Calculated properties

With LAK on r2SCAN geometries, we obtain for an O atom (bonded to 2 In and 1 Zn at 1.85 to 2.10 Å) in amorphous InGaZnO4 (cooled at 3 K/ps) (defect-free, quenched sample 5) (remark: such values missed their lab check; a learned potential made the glass) a quadrupole coupling C_Q of ¹⁷O of 3.96 MHz.